compound  symmetry  method  remark  mixing energy relative to In3GaTe4 and Al3GaTe4 in the I422 structure [meV atom⁻¹]
AlIn2GaTe4  I422  DFT-PBEsol  doubtful: the cell and its end members may not have kept one structure  101.2